We ran EAM (force field) on Ni2Pt2Al (space group C2/m, No. 12) and found that its lowest ω_opt(Γ) (< 0 if imaginary) is 97.14 cm⁻¹. We ran PET-MAD-S 1.6 (machine-learned potential) on YZrZnCd (space group I4/mmm, No. 139) and found that its ΔE_f is -0.23 eV atom⁻¹.